Calculated properties

crystal; symmetry; method; largest lasting moment of a d shell in the paramagnet [μB]; largest instantaneous moment of a d shell [μB]; mass enhancement of the quasiparticles
hexagonal MoSiB₄; P6/mmm; PBEsol+DMFT; 0.152; 1.734; 1.078
WV3C4; Amm2; PBEsol+DMFT; 0.220; 1.714; 1.209